Simulation summary

LAK run on hexagonal ordered InGa0.5Al0.5O3 (P-6m2, #187) finished: calculated direct band gap = 3.126 eV
PET-MAD-S 1.6 (machine-learned potential) run on hexagonal AlTaTiC (P63mc, #186) finished: enthalpy of formation = -0.75 eV per atom
PBEsol run on trigonal AuInSb2 (P3m1, #156), using the InGaSb2 cell parameters finished: DOS near EF (about ±0.2 eV) = 0.813 states/eV per atom
PBEsol run on Ga5PAs4 (Cm) finished: average volume per atom = 22.1 Å^3/atom
PET-OMAD-S (machine-learned potential) run on rhombohedral ordered Hg0.6Zn0.4Se0.4Te0.6 (R3m, #160), under uniaxial strain of +1.2% in the [11-20] direction finished: strain-induced change in total energy = 0.445 meV atom⁻¹, applied uniaxial stress (σ > 0 for tension) = 0.429 GPa
MACE-MPA-0 (machine-learned potential) run on CsRbSnI6 (P42/mmc) finished: highest Γ-point phonon frequency of the simulation cell = 148.6 cm^-1
CHGNet 0.3.0 (machine-learned potential) run on hexagonal WHfN2 (P-6m2, #187), under uniaxial strain of -1.2% in the [0001] direction finished: strain-induced change in total energy = 1.782 meV atom⁻¹, applied uniaxial stress (σ > 0 for tension) = -4.056 GPa
PBE run on Cd3Mg3S4Se2 (P3m1) finished: calculated Eg = 1.23 eV